Computed values

Fe3Sn7 (space group Im-3m, cubic), no spin by DFT-r2SCAN → shear modulus 16.4 GPa, Young's modulus 46.7 GPa
YAu (space group Cmcm, orthorhombic) by r2SCAN+rVV10 → shear modulus 16 GPa, Young's modulus 46 GPa
Sc4V23Ge24Sb (space group C2, monoclinic) by DFT-r2SCAN → shear modulus 95 GPa, Young's modulus 231 GPa
AgSbSe2 (silver antimony selenide) (space group R-3m, rhombohedral) by DFT-r2SCAN → shear modulus 22 GPa, Young's modulus 59 GPa
half-Heusler MgPtSb (space group F-43m, cubic) by DFT-r2SCAN → shear modulus 40 GPa, Young's modulus 106 GPa
V12O29 (space group C2/m, monoclinic) by r2SCAN+U → shear modulus 43 GPa, Young's modulus 110 GPa
Dy2InTe (space group R-3m, rhombohedral) by r2SCAN+rVV10 → shear modulus 30 GPa, Young's modulus 77 GPa
RbPd3O6 (space group C2/m) by DFT-r2SCAN → shear modulus 25 GPa, Young's modulus 64 GPa
enargite-type copper selenophosphate by r2SCAN+rVV10 → shear modulus 31 GPa, Young's modulus 83 GPa
1T-titanium disulfide (space group P-3m1, trigonal) by r2SCAN+D4 → shear modulus 29 GPa, Young's modulus 70 GPa
LaNi2Al3 (space group Cmcm, orthorhombic) by DFT-r2SCAN → shear modulus 62 GPa, Young's modulus 155 GPa
TlCuHfS3 (space group Cmcm, orthorhombic) by r2SCAN+rVV10 → shear modulus 32 GPa, Young's modulus 79 GPa